## MoPd9Ag2 (space group #123), In on the Ag site, site fraction 1/4
PBEsol results
substitution energy: -1.79 eV

## KNa2PO3S (space group Cm), neutral S-on-P antisite, 32-atom cell
HSE06 results
average outward movement of the atoms coordinating the defect site: 0.003 Å
max. displacement of host atoms: 0.333 Å

## NaCl-type CeO, (110) face, d_slab = 12.2 Å
PBEsol results
surface energy σ: 1.77 J/m²

## In6Ga (space group #12), Cd on the In site (next to 2 Ga and 10 In), site fraction 1/24
WC results
D(E) averaged from about 0.4 eV below to about 0.4 eV above E_F: 0.403 states/eV per atom

## CrIr2Zn (space group #123), (110) face, d_slab = 5.8 Å
vdW-DF-cx results
remark: doubtful: it includes the strain energy of another functional's geometry
surface energy σ: 3.31 J/m²

## Cd2OSe (space group #122), (110) face, d_slab = 7.9 Å
HSE06 results
E_vac − E_VBM: 6.11 eV

## ordered Sn0.4Ge0.6 (space group #80), neutral Sn-on-Ge antisite (next to 3 Ge and 1 Sn), 30-atom simulation cell
PBEsol results
D(E) averaged from about 0.4 eV below to about 0.4 eV above E_F: 0.068 states/eV per atom

## Nb2W2S7Se (space group P1), Te substituting for S (site 6 of 7), 1 in 28
r²SCAN+D3(BJ)-ATM results
D(E) averaged from about 0.4 eV below to about 0.4 eV above E_F: 0.454 states/eV per atom

## Sr2CoOsO6 (space group I4/m), neutral Co vacancy, 40-atom cell
r²SCAN results
D(E) averaged from about 0.4 eV below to about 0.4 eV above E_F: 0.436 states/eV per atom
largest local spin magnetic moment μ_spin: 2.884 μB

## Ru2Cu7Al3 (space group #156), neutral Cu vacancy (next to 3 Al and 8 Cu), relative to the pure elements, supercell of 36 atoms
HSE06 results
remark: doubtful: it includes the strain energy of another functional's geometry
E_form: 0.24 eV

## VCo4Al5 (space group #123)
HSE06 results
remark: doubtful: it includes the strain energy of another functional's geometry
E_f: -0.42 eV atom⁻¹

## LaRhAsO (space group #129), neutral As vacancy, 32-atom simulation cell
PBEsol+DMFT results
maximum dynamically screened moment of a d shell in the paramagnetic state: 0.067 μB
maximum short-time (τ = 0) d-shell moment: 1.212 μB

## Mn3FeIr12 (space group #229)
SOGGA results
remark: doubtful: it includes the strain energy of another functional's geometry
E_f: -0.12 eV atom⁻¹

## VMo2 (space group #139)
LDA results
calculated energy gap: 0.00 eV

## Pd3S (space group #63), (100) face, d_slab = 11.0 Å
HSE06 results
calculated energy gap: 0.00 eV

## AmCl3 (space group #176), (0001) face, d_slab = 6.2 Å
PBEsol results
remark: doubtful
electron work function: 6.06 eV

## ZnFePO5 (space group #2), neutral Fe vacancy (site 1 of 2), 32-atom simulation cell
r²SCAN results
average outward movement of the atoms coordinating the defect site: 0.205 Å
max. displacement of host atoms: 1.034 Å

## CaLaAsSe (space group #160), (11-20) face, d_slab = 12.8 Å
HSE06 results
mean distance to the closest neighbouring atom: 2.919 Å
separation of the film's two opposite outermost atomic planes: 10.93 Å
minimum distance between any two atoms: 2.864 Å

## In3AsS2 (space group #71), (001) face, d_slab = 11.9 Å
TASK results
D(E) averaged from about 0.2 eV below to about 0.2 eV above E_F: 0.268 states/eV per atom

## MgZnAgF5 (space group #36)
HSE06 results
ΔE_mix vs. Cmcm Mg2AgF5 and Cmcm Zn2AgF5: -0.232 meV/atom

## GdPdSb2 (space group #129), (101) face, d_slab = 8.0 Å
HSE06 results
remark: doubtful: it includes the strain energy of another functional's geometry
surface energy σ: 0.82 J/m²

## Rb2NbCl6 (space group #225), (111) face, d_slab = 23.0 Å
WC results
remark: doubtful
electron work function: 3.89 eV

## Hf10In3Sb3 (space group #189), neutral interstitial C, 32-atom simulation cell
r²SCAN results
D(E) averaged from about 0.4 eV below to about 0.4 eV above E_F: 0.552 states/eV per atom

## PdGeBi (space group #12), (001) face, d_slab = 15.0 Å
HISS results
D(E) averaged from about 0.2 eV below to about 0.2 eV above E_F: 0.368 states/eV per atom